Simulation summary

[one-shot HSE06 on r²SCAN+rVV10 orbitals and geometries] anatase TiO₂ (100) (bulk I41/amd, free-standing slab, 8 cation layers), 2 adsorbed NH₃ per face in a 2×1 cell (72 Å²) (remark: not checked against measurements): surface energy (mean of both faces, relative to the crystal and free NH3 at 0 K) = 0.4 J/m², energy change from the bare film (per NH3 taken up, negative if favorable) = -0.675 eV
[r²SCAN+rVV10] a free-standing (010) film of 3 cation layers cut from monoclinic (P21/c) ZrO2, bare (remark: not checked against measurements; it may have no barrier to the lower form; only metastable): surface energy (mean of both faces) = 2.3 J/m², energy relative to the bulk monoclinic (P21/c) phase = 1270.4 meV per cation, energy above the lowest structure found for this film = 232 meV per cation, magnitude of the difference between its faces' vacuum levels = 0.00 eV